DFT results

| formula | symmetry | theory | formation energy [eV per atom] |
|---|---|---|---|
| NbS₂H | R3m | r2SCAN+D3(BJ) | -1.05 |
| RbLi2AsBr6 | R-3 | SCAN+rVV10 | -1.46 |
| InSiS₃ | P3̄1m | rVV10 | -0.69 |
| ScHfTi4 | P-6 | hybrid DFT (HSE06) | 0.05 |
| AlLaZnIn2 | I-4m2 | PBEsol+D3(BJ) | -0.31 |
| ZnSiBi2 | I-42d | r2SCAN+SOC | 0.23 |
| MgSn2O5 | Cmcm | DFT (PBEsol) | -1.96 |
| Al₃AgCu₂S₆ | C2 | SevenNet-l3i5 (machine-learned potential) | -0.78 |
| AlTl₂H₅ | P4/mmm | SCAN | 0.16 |
| Cu₄NiZr | F4̄3m | DFT (r2SCAN) | -0.16 |
| AlBNP | Pmc2₁ | DFT (r2SCAN) | -0.68 |
| AgAt | F-43m | DFT (r2SCAN) | -0.38 |